Calculated properties

Within LAK on r2SCAN geometries, tetragonal SnO2 (P42/mnm) with 3.12% of the O atoms replaced by H (1.7×10²¹ cm⁻³) (periodic array of neutral dopants, at the undoped r2SCAN lattice, no spin-orbit coupling) (remark: the same calculation in HSE06 missed its lab check; the Fermi level is uncertain) is found to have an EF − EV of 3.600 eV and a doping-induced increase in optical bandgap of 1.648 eV.
P63mc ZnO containing 1.2×10²¹ cm⁻³ of Ge_Zn substitutional defects (2.78% of Zn sites) (periodic array of neutral dopants, at the undoped r2SCAN lattice, no spin-orbit coupling) was studied in DFT (r2SCAN) (remark: the same calculation in HSE06 missed its lab check; the Fermi level is uncertain), where its EF − EV equals 2.718 eV and its doping-induced increase in optical bandgap equals 1.698 eV.
In2O3 (Ia-3) with Ti on 6.25% of the In sites (1.9×10²¹ cm⁻³) (periodic array of neutral dopants, site beside 6 O, at the undoped r2SCAN lattice, site symmetry 2, no spin-orbit coupling) was studied in DFT (r2SCAN) (remark: the same calculation in HSE06 missed its lab check; another form is close in energy, and other methods may prefer it), where its EF − EV equals 3.281 eV and its doping-induced increase in optical bandgap equals 1.658 eV.
Within LAK on r2SCAN geometries, β-Ga2O3 (C2/m) with Cl on 1.67% of the O sites (9.5×10²⁰ cm⁻³) (periodic array of neutral dopants, site beside 3 Ga (1 of them tetrahedral), at the undoped r2SCAN lattice, no spin-orbit coupling) (remark: the same calculation in HSE06 missed its lab check) is found to have an EF − EV of 4.272 eV, a doping-induced increase in optical bandgap of 1.030 eV, a m*e,opt of 0.431 m0 and an unscreened free-carrier plasma energy of 1.74 eV.
Within LAK on r2SCAN geometries, GaAs (space group F-43m) doped with 8.1×10²⁰ cm⁻³ Si occupying 3.7% of the Ga sublattice (periodic array of neutral dopants, at the undoped r2SCAN lattice, no spin-orbit coupling) (remark: the same calculation in HSE06 missed its lab check; the sampled k-points may miss some valleys) is found to have an EF − EV of 1.933 eV, a doping-induced increase in optical bandgap of 0.562 eV, a m*e,opt of 0.219 m0 and an unscreened free-carrier plasma energy of 2.26 eV.
InGaZnO4 (R3m) containing 1.4×10²¹ cm⁻³ of Ta_Ga defects (11.1% of Ga sites) (crystal with Ga and Zn in separate layers, periodic array of neutral dopants, at the undoped r2SCAN lattice, no spin-orbit coupling) was studied in LAK on r2SCAN geometries (remark: the same calculation in HSE06 missed its lab check), where its EF − EV equals 3.849 eV, its doping-induced increase in optical bandgap equals 1.874 eV, its m*e,opt equals 0.642 m0 and its unscreened free-carrier plasma energy equals 2.42 eV.
SiGe (space group F-43m) doped with 2.2×10²⁰ cm⁻³ Bi occupying 0.926% of the Si sublattice (ordered alloy, periodic array of neutral dopants, at the undoped r2SCAN lattice, no spin-orbit coupling) was studied in DFT (r2SCAN) (remark: the same calculation in HSE06 missed its lab check; the Fermi level is uncertain), where its EF − EV equals 0.868 eV.
Within DFT (r2SCAN), a 3C-SiC crystal (F-43m) with 1.5×10²¹ arsenic atoms per cubic centimeter incorporated on 3.12% of its carbon sites (periodic array of neutral dopants, at the undoped r2SCAN lattice, no spin-orbit coupling) (remark: the same calculation in HSE06 missed its lab check; the Fermi level is uncertain) is found to have an EF − EV of 2.139 eV.
Fd-3m Ge_(1−x)As_x with x = 0.781% (3.4×10²⁰ substitutional As atoms per cm³) (periodic array of neutral dopants, at the undoped r2SCAN lattice, no spin-orbit coupling, conduction band edge taken at L) was studied in HSE06 on r2SCAN geometries (remark: this method missed its lab check; the Fermi level is uncertain; the sampled k-points may miss some valleys), where its EF − EV equals 0.999 eV and its doping-induced increase in optical bandgap equals 0.329 eV.
Within LAK on r2SCAN geometries, InGaZnO4 (R3m) containing 1.4×10²¹ cm⁻³ of Zr_Zn defects (11.1% of Zn sites) (crystal with Ga and Zn in separate layers, periodic array of neutral dopants, at the undoped r2SCAN lattice, no spin-orbit coupling) (remark: the same calculation in HSE06 missed its lab check) is found to have an EF − EV of 3.950 eV, a doping-induced increase in optical bandgap of 1.975 eV, a m*e,opt of 0.631 m0 and an unscreened free-carrier plasma energy of 2.44 eV.
Within HSE06 on r2SCAN geometries, P63mc ZnO containing 1.2×10²¹ cm⁻³ of I_O substitutional defects (2.78% of O sites) (periodic array of neutral dopants, at the undoped r2SCAN lattice, no spin-orbit coupling) (remark: this method missed its lab check) is found to have an EF − EV of 3.567 eV, a doping-induced increase in optical bandgap of 1.198 eV, a m*e,opt of 0.434 m0 and an unscreened free-carrier plasma energy of 1.93 eV.
P63mc ZnO containing 2.6×10²¹ cm⁻³ of Ti_Zn substitutional defects (6.25% of Zn sites) (periodic array of neutral dopants, at the undoped r2SCAN lattice, no spin-orbit coupling) was studied in TASK on r2SCAN geometries (remark: the same calculation in HSE06 missed its lab check; the band is ill-defined, so it's taken as rigid; dopant states pin the Fermi level, so the carrier count is an estimate), where its EF − EV equals 3.578 eV and its doping-induced increase in optical bandgap equals 1.706 eV.
tetragonal SnO2 (P42/mnm) with 6.25% of the Sn atoms replaced by W (1.7×10²¹ cm⁻³) (periodic array of neutral dopants, at the undoped r2SCAN lattice, no spin-orbit coupling) was studied in HSE06 on r2SCAN geometries (remark: this method missed its lab check; dopant states pin the Fermi level, so the carrier count is an estimate), where its EF − EV equals 3.615 eV and its doping-induced increase in optical bandgap equals 0.874 eV.
Within TASK on r2SCAN geometries, InAs (space group F-43m) doped with 6.6×10²⁰ cm⁻³ Se occupying 3.7% of the As sublattice (periodic array of neutral dopants, at the undoped r2SCAN+rVV10 lattice, no spin-orbit coupling) (remark: the same calculation in HSE06 missed its lab check; the sampled k-points may miss some valleys) is found to have an EF − EV of 1.922 eV, a doping-induced increase in optical bandgap of 1.386 eV, a m*e,opt of 0.269 m0 and an unscreened free-carrier plasma energy of 1.84 eV.
Within LAK on r2SCAN geometries, P63mc ZnO containing 1.2×10²¹ cm⁻³ of Y_Zn substitutional defects (2.78% of Zn sites) (periodic array of neutral dopants, at the undoped r2SCAN lattice, no spin-orbit coupling) (remark: the same calculation in HSE06 missed its lab check) is found to have an EF − EV of 2.670 eV, a doping-induced increase in optical bandgap of 1.343 eV, a m*e,opt of 0.470 m0 and an unscreened free-carrier plasma energy of 1.86 eV.
Within DFT (r2SCAN), aluminum-doped P6₃mc ZnO with 2.08% substitution on the zinc sublattice (8.8×10²⁰ dopant atoms/cm³) (periodic array of neutral dopants, at the undoped r2SCAN lattice, no spin-orbit coupling) (remark: the same calculation in HSE06 missed its lab check) is found to have an EF − EV of 2.283 eV, a doping-induced increase in optical bandgap of 1.167 eV, a m*e,opt of 0.438 m0 and an unscreened free-carrier plasma energy of 1.67 eV.
InGaZnO4 (R3m) with Ti on 25% of the Ga sites (3.1×10²¹ cm⁻³) (crystal with Ga and Zn in separate layers, periodic array of neutral dopants, at the undoped r2SCAN lattice, no spin-orbit coupling) was studied in DFT (r2SCAN) (remark: the same calculation in HSE06 missed its lab check; the band is ill-defined, so it's taken as rigid; dopant states pin the Fermi level, so the carrier count is an estimate), where its EF − EV equals 3.500 eV and its doping-induced increase in optical bandgap equals 1.777 eV.
Within DFT (r2SCAN), tetragonal SnO2 (P42/mnm) with 4.17% of the Sn atoms replaced by Ta (1.1×10²¹ cm⁻³) (periodic array of neutral dopants, at the undoped r2SCAN lattice, no spin-orbit coupling) (remark: the same calculation in HSE06 missed its lab check; the Fermi level is uncertain) is found to have an EF − EV of 3.146 eV and a doping-induced increase in optical bandgap of 1.552 eV.
Ga-site-doped InGaZnO4 (R3m, Si/(Si + Ga) = 6.25 at.%, N_Si = 7.7×10²⁰ cm⁻³) (crystal with Ga and Zn in separate layers, periodic array of neutral dopants, at the undoped r2SCAN lattice, no spin-orbit coupling) was studied in LAK on r2SCAN geometries (remark: the same calculation in HSE06 missed its lab check), where its EF − EV equals 2.952 eV, its doping-induced increase in optical bandgap equals 0.982 eV, its m*e,opt equals 0.394 m0 and its unscreened free-carrier plasma energy equals 1.64 eV.
Fd-3m Ge_(1−x)Bi_x with x = 0.463% (2.0×10²⁰ substitutional Bi atoms per cm³) (periodic array of neutral dopants, at the undoped r2SCAN lattice, no spin-orbit coupling, conduction band edge taken at L) was studied in LAK on r2SCAN geometries (remark: the same calculation in HSE06 missed its lab check; the sampled k-points may miss some valleys), where its EF − EV equals 0.911 eV, its doping-induced increase in optical bandgap equals 0.132 eV, its m*e,opt equals 0.161 m0 and its unscreened free-carrier plasma energy equals 1.32 eV.
a 3C-SiC crystal (F-43m) with 1.5×10²¹ phosphorus atoms per cubic centimeter incorporated on 3.12% of its carbon sites (periodic array of neutral dopants, at the undoped r2SCAN lattice, no spin-orbit coupling) was studied in DFT (r2SCAN) (remark: the same calculation in HSE06 missed its lab check), where its EF − EV equals 2.231 eV, its m*e,opt equals 0.372 m0 and its unscreened free-carrier plasma energy equals 2.37 eV.
Within TASK on r2SCAN geometries, InP (F-43m) with S on 3.12% of the P sites (6.1×10²⁰ cm⁻³) (periodic array of neutral dopants, at the undoped r2SCAN+rVV10 lattice, no spin-orbit coupling) (remark: the same calculation in HSE06 missed its lab check; the Fermi level is uncertain; the sampled k-points may miss some valleys) is found to have an EF − EV of 2.534 eV and a doping-induced increase in optical bandgap of 0.795 eV.
Within HSE06 on r2SCAN geometries, Si-doped InAs (F-43m, 6.25% of In sites substituted, 1.1×10²¹ cm⁻³) (periodic array of neutral dopants, at the undoped r2SCAN+rVV10 lattice, no spin-orbit coupling) (remark: this method missed its lab check; the sampled k-points may miss some valleys) is found to have an EF − EV of 1.727 eV, a doping-induced increase in optical bandgap of 1.463 eV, a m*e,opt of 0.255 m0 and an unscreened free-carrier plasma energy of 2.45 eV.
Sb-doped SiGe (F-43m, 6.25% of Si sites substituted, 1.5×10²¹ cm⁻³) (ordered alloy, periodic array of neutral dopants, at the undoped r2SCAN lattice, no spin-orbit coupling) was studied in DFT (r2SCAN) (remark: the same calculation in HSE06 missed its lab check; the sampled k-points may miss some valleys), where its EF − EV equals 1.101 eV, its m*e,opt equals 0.394 m0 and its unscreened free-carrier plasma energy equals 2.27 eV.